Computed values

* PtTe2 [P-3m1], (0001) surface, slab: large: r²SCAN E$_{ads}$ of CH$_{3}$ (r2SCAN) 1.68 eV